Simulation summary

Crystal; Symmetry; Method; Calculated maximum gap around the Fermi energy [eV]; Calculated ε(lowest unoccupied) − ε(highest occupied) [eV]
GaIn3Se2S2; Pm; r2SCAN+rVV10; 1.007; 1.007